{"formula": "matlockite-type bismuth oxide bromide", "xc": "G0W0 from r2SCAN", "calculated excess of the least direct gap over the band gap by G0W0, before the exciton [eV]": 0.40}